Calculations on titanium substituting for aluminum in cubic In$_3$AlAs$_4$ (P$\bar{4}$3m) (ordered structure, atoms exchanged with the bulk elements) with rev-vdW-DF2 with HSE06 band edges (remark: not checked against measurements) yield a defect formation enthalpy with the Fermi energy at midgap of 0.43 eV and a most stable charge state with the Fermi level at midgap of 1 e.
With HSE06 hybrid DFT, we obtain for chlorine substituting for oxygen in beta-gallium sesquioxide (C2/m) (4i Wyckoff site, 3 Ga neighbours, mean distance 1.91 Å, chemical potentials set to the elemental phases) (remark: not checked against measurements) a defect formation enthalpy with the Fermi energy at midgap of 1.73 eV, a most stable charge state with the Fermi level at midgap of 1 e and an E$_f$(q = +1, E$_F$ = E$_{VBM}$) of -0.38 eV.
Calculations on Y on Be's site in wurtzite BeO (P63mc) (with the pure elements as reservoirs) with r2SCAN with HSE06 band edges (remark: not checked against measurements) yield a defect formation enthalpy with the Fermi energy at midgap of 3.73 eV and a most stable charge state with the Fermi level at midgap of 1 e.
Calculations on gallium substituting for aluminum in zinc-blende aluminum monophosphide (chemical potentials referenced to the elemental phases) with HSE06 hybrid DFT (remark: not checked against measurements) yield a defect formation enthalpy with the Fermi energy at midgap of 0.45 eV, a most stable charge state with the Fermi level at midgap of 0.00 e and an E$_f$(q = 0, E$_F$ = E$_{VBM}$) of 0.45 eV.
With r2SCAN with HSE06 band edges, we obtain for hafnium substituting for zinc in orthorhombic MgZnO$_2$ (Pmc2$_1$) (ordered structure, atoms exchanged with the bulk elements) (remark: not checked against measurements) a defect formation enthalpy with the Fermi energy at midgap of -5.12 eV and a most stable charge state with the Fermi level at midgap of 2 e.
With r2SCAN with HSE06 band edges, we obtain for Ge on Si's site in HfSiO4 (I41/amd) (with the pure elements as reservoirs) (remark: not checked against measurements) a defect formation enthalpy with the Fermi energy at midgap of 4.02 eV and a most stable charge state with the Fermi level at midgap of 0.00 e.
With rev-vdW-DF2 with HSE06 band edges, we obtain for sulfur substituting for oxygen in t-zirconium(IV) oxide (chemical potentials referenced to the elemental phases) (remark: not checked against measurements) a defect formation enthalpy with the Fermi energy at midgap of 5.44 eV and a most stable charge state with the Fermi level at midgap of 0.00 e.
Calculations on bismuth substituting for gallium in cubic gallium monoarsenide (chemical potentials referenced to the elemental phases) with HSE06 hybrid DFT (remark: not checked against measurements) yield a defect formation enthalpy with the Fermi energy at midgap of 2.65 eV, a most stable charge state with the Fermi level at midgap of 1 e, an E$_f$(q = +2, E$_F$ = E$_{VBM}$) of 1.60 eV, an E$_f$(q = +1, E$_F$ = E$_{VBM}$) of 1.97 eV and an E$_f$(q = 0, E$_F$ = E$_{VBM}$) of 2.78 eV.
With rev-vdW-DF2 with HSE06 band edges, we obtain for chromium substituting for bismuth in rhombohedral dibismuth tritelluride (chemical potentials referenced to the elemental phases) (remark: not checked against measurements) a defect formation enthalpy with the Fermi energy at midgap of 0.60 eV and a most stable charge state with the Fermi level at midgap of 0.00 e.
With HSE06 hybrid DFT, we obtain for the cobalt interstitial in m-hafnium(IV) oxide (chemical potentials referenced to the elemental phases) (remark: a lower state may be missing; a hybrid suits this metal reservoir poorly; not checked against measurements) a defect formation enthalpy with the Fermi energy at midgap of 1.61 eV, a most stable charge state with the Fermi level at midgap of 2 e, an E$_f$(q = +3, E$_F$ = E$_{VBM}$) of -5.10 eV, an E$_f$(q = +2, E$_F$ = E$_{VBM}$) of -4.08 eV, an E$_f$(q = +1, E$_F$ = E$_{VBM}$) of -1.08 eV and an E$_f$(q = 0, E$_F$ = E$_{VBM}$) of 3.56 eV.
With r2SCAN with HSE06 band edges, we obtain for interstitial Ni in anatase TiO2 (I41/amd) (with the pure elements as reservoirs) (remark: a lower state may be missing; not checked against measurements) a defect formation enthalpy with the Fermi energy at midgap of -1.18 eV and a most stable charge state with the Fermi level at midgap of 2 e.
With HSE06 hybrid DFT, we obtain for the platinum interstitial in elemental silicon-I (chemical potentials referenced to the elemental phases) (remark: a lower state may be missing; a hybrid suits this metal reservoir poorly; not checked against measurements) a defect formation enthalpy with the Fermi energy at midgap of 0.94 eV, a most stable charge state with the Fermi level at midgap of 0.00 e and an E$_f$(q = 0, E$_F$ = E$_{VBM}$) of 0.94 eV.